Calculated properties

* ScInPbBr6 in P312, No. 149: WC volume 33.7 Å³ per atom
* CsRbHg2SbP in P-3m1, No. 164: vdW-DF3-opt1 (remark: doubtful: it includes the strain energy of another functional's geometry) formation energy -0.33 eV per atom
* TiFe2CoNi in P4mm: PBEsol density 7.736 g/cm³, mean distance to the nearest neighbour 2.458 Å, lattice constant a 2.890 Å, lattice constant c 14.25 Å, mean distance from the Ti site to its 12 nearest neighbours 2.724 Å
* Zr5Tl in Cmmm, No. 65, (010) plane strained biaxially by +2.4%: r2SCAN density of states within about 0.2 eV of the Fermi level 1.145 states/eV per atom, energy relative to the unstrained cell 6.453 meV/atom, mean in-plane stress, positive in tension 1.744 GPa